{"compound": "rutile titanium dioxide", "space_group": "P42/mnm", "system": "F dopant on an O site, charge 0, spin 1/2, about Cs symmetry, nucleus: Ti with 6 O at 1.88 to 2.01 Å, 2.84 Å from the atom with the most spin", "method": "DD-PBE0 on HSE06 geometries", "remark": "hardly checked against measurements for such a metal; the orbital term is left out, and may be large", "axial ⁴⁷Ti hyperfine coupling b (A∥ = a + 2b) [MHz]": -2.14}